At the detailed balance with unit sticking on optB88-vdW//rev-vdW-DF2 level, SiH3Cl(ads) on Mo(110) (remark: the same calculation in rev-vdW-DF2 missed its lab check on binding energies; some starts fell apart, so it may be short-lived) shows a log₁₀ of the desorption rate coefficient in s⁻¹ at 200 °C of -8.5, a log₁₀ of the desorption rate coefficient in s⁻¹ at 300 °C of -4.2 and a log₁₀ of the desorption rate coefficient in s⁻¹ at 400 °C of -1.2.
At the detailed balance with unit sticking on rev-vdW-DF2 level, BH2Cl(ads) on Ru(0001) (remark: this method missed its lab check on binding energies) shows a log₁₀ of the desorption rate coefficient in s⁻¹ at 200 °C of -10.7, a log₁₀ of the desorption rate coefficient in s⁻¹ at 300 °C of -5.8 and a log₁₀ of the desorption rate coefficient in s⁻¹ at 400 °C of -2.4.